DFT results

Crystal	Space group	Case	Method	Remark	CBM depth below vacuum [eV]	lab value
FeS2	-	(001) film, about 8 Å thick, with Se for the outermost S	HSEsol	-	3.97	-
CGeSi2	Pmn21	(1 0 0) facet, 8.5 Å thick film	GGA-PBEsol	-	4.50	-
CdCl2	R-3m	nanosheet, 2-layer	rVV10	-	4.65	-
BiBrCdS2	C2/m	(1 0 0) facet, 13.3 Å thick film	GGA-PBE	-	4.30	-
AlGaO3	R-3	(0001) facet, 8.9 Å thick film	HSE06@PBE	-	2.65	-
ordered In0.5Ga0.5As0.5P0.5	Pmc21	(0 1 0) facet, 14.3 Å thick film	PW91	-	4.17	-
wurtzite InN	P63mc	(10-10) surface, 9.2 Å film	LDA	-	4.90	InN (P63mc): electron affinity = 5.8 eV (approximate)
pyrite-type CdS2	-	(0 0 1) facet, 6.3 Å thick film	HSE06@PBE	-	3.48	-
AlInO3	R3c	(11-20) surface, 7.8 Å film	GGA-PBE	-	4.84	-
ordered PtSe0.25S1.75	P3m1	nanosheet, 3-layer	LDA	doubtful	5.32	-
Cl6NiTi	R3	nanosheet, 2-layer	GGA-PBE	-	5.60	-
GaSc2N3	P-3m1	(10-10) surface, 10.9 Å film	HSEsol	-	3.04	-
Al2NP	R3m	(11-20) facet, 8.6 Å thick film	GGA-PBEsol	-	4.38	-
alpha-AlLiO2	R-3m	(11-20) facet, 7.0 Å thick film	GGA-PBEsol	-	2.39	-
Ti2Sn3S10	C2/m	sheet, 2 layers	PBE+D3(BJ)	-	5.59	-
BN	F-43m	(110) surface, 6.4 Å film	HSE	-	3.82	BN (cubic, F-43m): electron affinity = -0.3 eV
Al6As4PSb	Cm	(0 1 0) facet, 18.4 Å thick film	LDA	-	4.47	-
AlCu3In2O6	C2/m	(0 1 0) facet, 9.6 Å thick film	GGA-PBE	-	3.93	-
GeN4Si2	P21/m	(0 1 0) facet, 4.5 Å thick film	GGA-PBE	-	5.31	-
BiSb3Se3Te3	Cm	nanosheet, 2-layer	r²SCAN	doubtful	4.85	-
ordered Sc0.5Al0.5N	R-3m	(11-20) facet, 7.6 Å thick film	GGA-PBE	-	3.25	-
ordered Hf0.5Zr0.5O2	Pmmn	(1 0 0) facet, 5.4 Å thick film	GGA-PBE	-	2.27	-
Ga3SeS2	C2/m	sheet, 2 layers	LDA	-	4.29	-
Ge2SeSnTe2	P3m1	(11-20) facet, 4.1 Å thick film	GGA-PBE	-	3.87	-